DFT results

- iodosyl sulfate [C2/c, monoclinic]: r2SCAN + spin-orbit coupling valence-band spin splitting 0.00 meV, coefficient α of the SOC-induced valence-band spin splitting 0.00 eV Å, conduction-band spin splitting Δc 0.00 meV, coefficient α of the linear-in-k spin splitting in the conduction band 0.00 eV Å
- CsYSnCl6 [P312, trigonal]: r2SCAN + spin-orbit coupling valence-band spin splitting 15 meV, conduction-band spin splitting Δc 300 meV
- SrInBr2Cl [P21/m]: r2SCAN + spin-orbit coupling valence-band spin splitting 0.00 meV, coefficient α of the SOC-induced valence-band spin splitting 0.00 eV Å, conduction-band spin splitting Δc 0.00 meV, coefficient α of the linear-in-k spin splitting in the conduction band 0.00 eV Å
- Rb7O2Br3 [I4/mmm, tetragonal]: r2SCAN + spin-orbit coupling valence-band spin splitting 0.00 meV, coefficient α of the SOC-induced valence-band spin splitting 0.00 eV Å, conduction-band spin splitting Δc 0.00 meV, coefficient α of the linear-in-k spin splitting in the conduction band 0.00 eV Å
- K2Au2SnS4 [P-1, triclinic]: r2SCAN + spin-orbit coupling valence-band spin splitting 0.00 meV, coefficient α of the SOC-induced valence-band spin splitting 0.00 eV Å, conduction-band spin splitting Δc 0.00 meV, coefficient α of the linear-in-k spin splitting in the conduction band 0.00 eV Å
- Cs3VO2S2 [Imm2]: r2SCAN + spin-orbit coupling valence-band spin splitting 13 meV, conduction-band spin splitting Δc 1 meV
- C12H10N2S2Sn [P-1, triclinic]: r2SCAN + spin-orbit coupling valence-band spin splitting 0.00 meV, coefficient α of the SOC-induced valence-band spin splitting 0.00 eV Å, conduction-band spin splitting Δc 0.00 meV, coefficient α of the linear-in-k spin splitting in the conduction band 0.00 eV Å
- CaCuRhF6 [P4_2nm, tetragonal]: r2SCAN + spin-orbit coupling valence-band spin splitting 8 meV, coefficient α of the SOC-induced valence-band spin splitting 0.07 eV Å, conduction-band spin splitting Δc 0.00 meV